First-principles data

formula; case; functional; remark; intensity-weighted mean harmonic frequency [cm⁻¹]; harmonic frequency ω of the deuterated analog (D for H) [cm⁻¹]
α-cristobalite SiO2(101) with a single-silanol density of 4.9 nm⁻²; "band of the bend of CH bonded to two C and Hf (mixed with the C-C stretch of CH bonded to two C and Hf; the 2nd highest in wavenumber of 4 such; 6 modes per cell) at the reacting site after the step O-H* + Hf(MeCp)2Me(OMe) → O-Hf(MeCp)2Me* + MeOH, 1.6 nm² cell"; r²SCAN+rVV10; "such values missed their lab check in r2SCAN+rVV10; the product may have lower forms"; 1069; 800